Simulation summary

## Si0.5Ge0.5(100)-(2×1):Cl with one Cl per dimer atom, surface Si atom (bonded to Cl and 3 Ge; 2.0 Å below the surface's top heavy atom)
r2SCAN+rVV10 results
remark: one random arrangement of the alloy
length of the Si–Cl bond: 2.04 Å
distance from Si to its nearest bonded Ge neighbour: 2.38 Å
longest Si–Ge bond length: 2.46 Å

## Ru(0001) (clean surface), Si atom (in ClSi; bonded to Cl, and to 3 Ru of the surface) of reacted Si2Cl6 (split into ClSi (on Ru), 3 × Cl (on Ru) and Cl2Si (on Ru)), areal coverage of 0.99 per square nanometer
r2SCAN+rVV10 results
remark: other products may be lower
length of the Si–Cl bond: 2.04 Å
shortest Si–Ru_surf bond distance: 2.25 Å
d_max(Si–Ru_surf): 2.45 Å
perpendicular height above the outermost heavy atom of the adsorbate-free substrate: 1.8 Å

## bare Si(100) p(2×2) surface with tilted dimers, Si atom (in ClSi; bonded to Cl, and to 3 Si of the surface) of reacted SiCl2 (split into ClSi (on Si) and Cl (on Si)), areal coverage of 0.85 per square nanometer
r2SCAN+rVV10 results
remark: other products may be lower
length of the Si–Cl bond: 2.07 Å
shortest bond length Si-Si (to the surface): 2.34 Å
longest bond length Si-Si (to the surface): 2.59 Å
perpendicular height above the outermost heavy atom of the adsorbate-free substrate: 0.9 Å

## α-Al2O3 (0001) (hydroxylated, bridging OH: 15.3 nm⁻²), Si atom (in Cl3Si; bonded to 3 Cl, and to O of the surface) of the adsorbed product of the step O-H* + SiCl4 → O-SiCl3* + HCl, areal coverage of 0.73 per square nanometer
r2SCAN+rVV10 results
remark: the product may have lower forms
length of the Si–Cl bond: 2.06 Å
interatomic distance of the Si-O bond (adsorbate to substrate): 1.58 Å
perpendicular height above the outermost heavy atom of the adsorbate-free substrate: 1.9 Å